DFT results

YInSi2O7 in C2, -1% uniaxial strain along [001] / PET-OMat-S (machine-learned potential) / energy relative to the unstrained structure 0.491 meV per atom / stress along the uniaxial loading direction (positive for tension) -1.202 GPa